Computed values

Crystal  Space group  System  Method  Remark  Calculated E_g [eV]
WMo3O12  -  free-standing 2D crystal, +2% in-plane uniaxial strain perpendicular to the shortest lattice vector  DFT (PBEsol)  doubtful: the gap is so narrow that the bands may be crossed or inverted  0.1
MoSeTe  P-6m2  +2.25% biaxial strain in the (0001) plane, other dimensions held  r2SCAN meta-GGA  -  0.3